First-principles data

GeAs2O5 in Pbcn; HSE06; computed band gap E_g: 1.79 eV
Ba2Fe2O5 in P4/mmm, No. 123; HSE06; computed minimum direct band gap: 2.59 eV; calculated density: 6.05 g/cm^3; energy relative to competing phases: 64 meV per atom
LiCaYMg3N4 in Pc, (102) surface; r²SCAN+rVV10; surface energy γ: 1.21 J/m^2
KH2S3 in P-1, No. 2; r²SCAN+rVV10; formation energy per atom: -0.48 eV per atom
LiAgAu2Ti2O6 in C2/m; r2SCAN; compression modulus: 123 GPa
TaW in Fd-3m, (110) surface; RPBE; H adsorption energy (RPBE): -0.79 eV
La2ZnO2Te2 in P42/nmc; r²SCANh; computed minimum direct band gap: 2.87 eV; computed band gap with SOC: 2.33 eV; calculated density: 6.32 g/cm^3; energy relative to competing phases: 27 meV per atom
RbLa7Sb4Te4 in R-3m; r²SCAN+rVV10; average volume per atom: 35.9 Å³/atom